Cd2 Co2 Ge1 (P-3m1) / rMS-RPBEl / ΔHf: 0.1 eV atom⁻¹
Cs1 Li1 Na1 Sb1 (R3m) / PBEsol / calculated Eg (direct): 0.273 eV
Al2 In3 P4 Sb1 (Imm2), +1.6% uniaxial strain along [100], other dimensions held / SevenNet-0 (machine-learned potential) (remark: without LO-TO splitting) / maximum zone-center phonon frequency (no LO-TO splitting): 367 cm^-1
B1 Ga2 P3 (Cmc21), -0.75% uniaxial strain along [010] / PET-OMAD-S (machine-learned potential) / strain energy Es: 0.465 meV/atom / σ_uniaxial (tensile > 0): -1.219 GPa
MgHgSi2As4 (I-4) / PBEsol / elastic stiffness constant C13: 53.02 GPa / elastic stiffness constant C33: 81.23 GPa / elastic stiffness constant C44: 40.10 GPa / νH: 0.304 / polycrystalline P-wave velocity: 4.521 km s⁻¹ / shear sound speed (polycrystalline): 2.400 km s⁻¹
TiMnNiAl (F-43m) / PBEsol / D(E) averaged from about 0.2 eV below to about 0.2 eV above EF: 0.435 states/eV per atom / mean magnitude of the group velocity on the Fermi surface: 1.577 10⁵ m/s / Voigt–Reuss–Hill shear modulus: 103.3 GPa / polycrystalline Young's modulus (Hill): 262.0 GPa / elastic stiffness constant C11: 323.2 GPa / elastic stiffness constant C12: 121.0 GPa
Al1 B4 N5 (R3m) / LMBJ / harmonic mean of the directional hole effective masses: 1.016 m_e
Al2 Nb1 Ni1 (Pmmn), on the lattice of NbNiCu2 / N12 / D(E) averaged from about 0.2 eV below to about 0.2 eV above EF: 0.689 states/eV per atom
Br1 Cl1 Rb2 (P4/mmm) / r²SCAN / mean atomic volume: 39 Å^3/atom
HfTi2Te6 (P-31m) / r2SCAN+D3(BJ) / D(E) averaged from about 0.2 eV below to about 0.2 eV above EF: 0.399 states/eV per atom
Ag2 Cd1 Ge1 Se4 (I-4) / PET-MAD-S 1.6 (machine-learned potential) / Voigt–Reuss–Hill shear modulus: 12.51 GPa / polycrystalline Young's modulus (Hill): 34.56 GPa / elastic stiffness constant C11: 60.23 GPa / elastic stiffness constant C12: 43.99 GPa / elastic stiffness constant C13: 43.14 GPa / elastic stiffness constant C33: 55.82 GPa
Cd3 Hg3 S5 Se1 (P3m1) / PET-OMAD-S (machine-learned potential) / elastic stiffness constant C44: 12.56 GPa / νH: 0.380 / polycrystalline P-wave velocity: 3.480 km s⁻¹ / shear sound speed (polycrystalline): 1.532 km s⁻¹ / Debye temperature (elastic): 174.8 K